First-principles data

alumina in No. 60, substitutional Zr impurity at the Al site, on 1 of 16 sublattice sites / GGA-PBEsol (remark: doubtful: the cell isn't fully relaxed) / substitution energy: 2.04 eV
ordered GaTe0.5Se0.5 in No. 186, 2D form, number of layers: 2 / r²SCAN / hole mass (harmonic mean over directions): 0.205 m_e
TiMnCoPt in No. 216 / GGA-PBEsol / lattice constant a: 6.010 Å
Fe3Co3Pt2Ni2 in P4mm / EAM (force field) (remark: doubtful: it relaxed to a cell whose proportions differ from the given one's by over 8%) / lowest optical phonon at the zone centre (negative if imaginary): 65.77 cm⁻¹
epsilon1-copper germanide in No. 59, (001) facet, thickness t = 9.0 Å / r2SCAN+SOC (remark: doubtful: it includes the strain energy of another functional's geometry) / surface energy: 1.02 J/m2
BaMgAg in No. 139, (100) facet, thickness t = 11.8 Å / N12 / work function: 2.65 eV
RhPt2, (001) slab, ~12 Å thick, outermost Pt replaced by Ir / HSE / calculated band gap: 0.00 eV
Ti4Cr2C3N3 in No. 156, substitutional Si impurity at the C site (site 3 of 3), on 1 of 12 sublattice sites / HISS / net spin moment of the cell: 15.31 μB / largest spin moment on one atom: 2.672 μB
CaPtPb2O6 in No. 65, neutral Pb vacancy, relative to the pure elements, supercell of 30 atoms / r²SCAN / defect formation energy: 5.75 eV
Hf2PtNiSi2 in No. 160, (11-20) facet, thickness t = 4.2 Å / HSE / ionization energy: 3.96 eV
PtNi4Cu4 in No. 139 / EAM (force field) / volume: 11.4 Å³/atom
NbPd3Au5 in No. 44 / PET-OMAD-S (machine-learned potential) / volume: 16.1 Å³/atom
ScInS2 in No. 166 / GGA-PBEsol / energy of formation: -1.34 eV/atom
Zn7S2Se5 in No. 8 / B3LYP / calculated widest gap near the Fermi level: 2.789 eV / calculated gap between filled and empty levels: 2.789 eV
Ba4Ge2O in No. 11, substitutional As impurity at the Ge site (site 2 of 2), 12.5% As doping / r²SCAN / density of states within about 0.4 eV of the Fermi level: 0.327 states/eV per atom
YSc2CuAl3Ge2 in No. 38, (110) facet, thickness t = 7.6 Å / r²SCAN / work function: 3.68 eV
SrNiGe2 in No. 166 / MS-B86bl / density of states within about 0.4 eV of the Fermi level: 0.333 states/eV per atom
ordered Si0.5Ge0.5 in No. 187, (0001) facet, H-terminated 12.9 Å slab / LDA / electron affinity: 3.84 eV
EuPt2 in Fd-3m, Fe substituting for Pt, 1 in 16 / HSE / spin polarisation near the Fermi level: -0.52 % / net spin moment of the cell: 60.98 μB / largest spin moment on one atom: 7.010 μB
YHOSe in No. 11, (010) facet, thickness t = 5.9 Å / r2SCAN+D3(BJ) / calculated smallest direct gap: 2.898 eV
In2Cu2Sn in No. 15, (001) facet, thickness t = 8.6 Å / HSE (remark: doubtful: it includes the strain energy of another functional's geometry) / surface energy: 0.88 J/m2
Zr3Mo3N4 in R32 / HSE / density of states within about 0.4 eV of the Fermi level: 0.371 states/eV per atom
AgCu2Cl4 in No. 111 / r²SCAN / lattice constant a: 5.195 Å / lattice constant c: 6.064 Å
Hf3NiO in No. 63 / GGA-PBEsol / density of states within about 0.4 eV of the Fermi level: 0.636 states/eV per atom